Computed values

With GGA-PBE, we obtain for neutral Li at an interstitial site (Li_i) in indium(III) arsenide in P3m1 (36-atom cell) a displacement d_max of the most displaced host atom of 0.084 angstrom.